Computed values

* amorphous Si64Ca18Y18 oxynitride with 47% N: r2SCAN+rVV10 (remark: a learned potential made the glass) density 3.341 g/cm³, Young's modulus 123 GPa, mean coordination of the cations 4.87, mean bond length 2.036 Å, formation energy -2.31 eV/atom